Calculated properties

Crystal, Symmetry, Case, measured, Functional, Remark, Result
ordered Cd0.5Hg0.25Zn0.25Se, "Amm2, No. 38", "neutral Hg vacancy, supercell size: 32 atoms", -, optB86b-vdW, -, largest single-site spin moment (m_max) 0.000 μB
NbTi2C3, "P-3m1, No. 164", -, -, r2SCAN+SOC, -, average DOS within approximately ±0.2 eV of the Fermi level 0.261 states/eV per atom
W2CoNi2Si4, Imm2, -, -, vdW-DF2, -, atomic volume 15.3 Å3/atom
Co2AlSi, "Fm-3m, No. 225", -, -, PBEsol, -, average DOS within approximately ±0.4 eV of the Fermi level 0.469 states/eV per atom; spin polarisation in the vicinity of the Fermi level 18.09 %; largest single-site spin moment (m_max) 0.597 μB
CaAg6Ga4, "P-6m2, No. 187", -, -, r2SCAN+rVV10, -, average DOS within approximately ±0.4 eV of the Fermi level 0.343 states/eV per atom
PtNi6AgAl8, Cmmm, "neutral Ni vacancy (site 3 of 3), 32-atom cell", -, HSE12s, -, average DOS within approximately ±0.4 eV of the Fermi level 0.269 states/eV per atom
monoclinic ZrO2, P21/c, "(110) surface, 3.6 Å film", ZrO2 (phase not stated): electron affinity = 2.07 eV, optB88-vdW, -, E_vac − E_CBM 2.85 eV
InAlS2, C2, "(100) surface, 15.0 Å film", -, PBEsol, -, E_vac − E_CBM 3.47 eV
ordered Co3Ga2Sn0.5Ge1.5, "C2, No. 5", -, -, HSE06, -, average DOS within approximately ±0.4 eV of the Fermi level 0.334 states/eV per atom
CaAg4Al6, P-6m2, "Cd substituting for Ag (9-fold site), 1 in 12", -, SCAN, -, average DOS within approximately ±0.4 eV of the Fermi level 0.284 states/eV per atom
(11-20)-oriented LaSeF surface, "P63/mmc, No. 194", film 4.2 angstroms in thickness, -, PBEsol, -, surface energy 0.56 J/m2
In6P4AsSb, "P3m1, No. 156", "Si atom occupying an As lattice site, site fraction 1/4", -, r²SCAN, "doubtful: the moment doesn't fit the electron count, so bands are partly filled on this k-mesh", net spin magnetic moment per cell 0.556 μB; largest single-site spin moment (m_max) 0.066 μB